Computed values

TiS3 (Cmcm) by r2SCAN+D3(BJ) → energy of formation -1.24 eV per atom
WMo₂S₆ (No. 8), neutral S_{Mo} defect, 36-atom simulation cell, with respect to the elemental phases by rev-vdW-DF2 (remark: doubtful: it includes the strain energy of another functional's geometry) → defect formation energy 5.95 eV
Co₇Ge (No. 25), neutral Co_{Ge} defect, supercell size: 32 atoms, chemical potential limit: Ge-rich by r2SCAN → defect formation energy -0.03 eV
InGaAl₂P₄ (No. 38), Ti_{In} defect, 1 out of 4 by PET-OMat-S (machine-learned potential) → substitution energy -0.27 eV
Cu2HgSnS2Te2 (Fmm2), Ag substituting for Hg, 1 in 4 by MACE-MPA-0 (machine-learned potential) → substitution energy -0.03 eV
Cd₃ZnTe₄ (No. 26), neutral Cuᵢ defect, 32-atom simulation cell, with respect to the elemental phases by PET-OMAD-S (machine-learned potential) → defect formation energy 1.28 eV
RhPt₅(1 1 0) (No. 123), 5.8 Å thick film by HSE06 → work function 5.69 eV
Ba₂MgAu₄Si₃ (No. 115), Al_{Si} defect (4-fold site), 1 out of 12 by r2SCAN → density of states within about 0.4 eV of the Fermi level 0.405 states/eV per atom
GeSSe (No. 25), two-dimensional crystal, 3 monolayers by r2SCAN+rVV10 (remark: doubtful: the smearing may have much effect on the result) → ionization potential 4.20 eV
Sr5CaAs4P2 (Amm2) by HSE06 → density 3.974 g/cm³, mean distance to the nearest neighbour 2.767 Å, lattice constant a 6.114 Å, lattice constant b 14.14 Å, lattice constant c 8.118 Å, mean distance from Ca to its 6 nearest neighbours 3.066 Å
MnPd₁₄Cu (No. 123), Zn_{Pd} defect (site 4 of 5), 1 out of 28 by r2SCAN → substitution energy -1.12 eV
Ba2CdP2 (Cmc21), (100) surface, 8.9 Å film by PBEsol → electron affinity 2.70 eV
NiAg₇Al₈ (No. 221) by PET-OMat-S (machine-learned potential) (remark: doubtful: the cell is unstable against strain in DFT) → elastic constant C11 86.41 GPa, elastic constant C12 97.32 GPa, elastic constant C44 27.79 GPa
Ba7Al4Ge9 (Fmm2), Cd substituting for Al (4-fold site), 1 in 8 by PBEsol → density of states within about 0.4 eV of the Fermi level 0.355 states/eV per atom
Ta2BSe2 (R-3m), sheet, 1 layer by HISS → density of states within about 0.2 eV of the Fermi level 0.235 states/eV per atom
Ge₈Si₅C₃ (No. 8), neutral Ge_{C} defect (site 1 of 3), 48-atom simulation cell, with respect to the elemental phases by PBEsol → defect formation energy -1.80 eV